Computed values

According to r²SCAN, the (010) surface of NdCrB4 (Pbam) has a surface energy γ of 2.53 J/m^2.
According to r2SCAN+rVV10, the (211) surface of Sc2ZnAl (Fm-3m) has a surface energy γ of 1.71 J/m^2.
At the r2SCAN+rVV10 level, the (001) surface plane of Ga8 Se5 Te7 (P1) (remark: may be polar) shows a surface energy γ of 0.55 J/m^2.
At the r²SCAN level, the (10-12) surface plane of Ni3 Pa1 (P63/mmc) (spin-restricted) shows a surface energy γ of 1.70 J/m^2.
At the r2SCAN+rVV10 level, the (110) surface plane of Cd1 Cs1 Rb1 Sn1 Te4 (P-42c) (remark: may be polar) shows a surface energy γ of 0.66 J/m^2.
At the r²SCAN level, the (221) surface plane of O1 Y3 Zr1 (Pm-3m) shows a surface energy γ of 1.29 J/m^2.
At the r²SCAN level, the (211) surface plane of spinel MgRh2O4 shows a surface energy γ of 2.02 J/m^2.
According to r²SCAN, the (021) surface plane of Al1 Co1 Fe14 (Cmmm) has a surface energy γ of 2.54 J/m^2.
According to PBEsol, the (201) surface plane of B2 Nb2 Re1 (P4/mbm) has a surface energy γ of 3.28 J/m^2.
At the r²SCAN level, the (331) surface plane of pyrochlore lanthanum hafnate shows a surface energy γ of 1.33 J/m^2.
According to PBEsol, the (10-12) surface plane of hafnium nitride (HfN) (P63/mmc) has a surface energy γ of 2.36 J/m^2.
At the r2SCAN+U level, the (100) surface plane of Al1 Cr4 Na1 O8 (F-43m) shows a surface energy γ of 1.14 J/m^2.